[PBEsol] In3Al2PSb4 (R3m): volume = 30.4 Å³/atom